Computed values

AFQMC run on RbI (space group R3m) finished: atomization energy per atom = 2.801 eV atom⁻¹ [experiment: RbI (Fm-3m): cohesive energy = 2.7 eV per atom]
AFQMC run on SrH2S2 (space group P-3m1) finished: atomization energy per atom = 3.562 eV atom⁻¹
AFQMC run on BaPbO2 (space group P4/mmm) finished: atomization energy per atom = 4.605 eV atom⁻¹
AFQMC run on CBrN (space group R3m) finished: atomization energy per atom = 4.104 eV atom⁻¹
AFQMC run on SiSSe (space group Ima2) finished: atomization energy per atom = 4.098 eV atom⁻¹
AFQMC run on NaNCO (space group R3m) finished: atomization energy per atom = 5.084 eV atom⁻¹
AFQMC run on B5P2AsSb2 (space group P1), 67% unlike-species pairs, P1 ordering finished: atomization energy per atom = 4.633 eV atom⁻¹
AFQMC run on CO2-III (space group Cmce) finished: atomization energy per atom = 5.693 eV atom⁻¹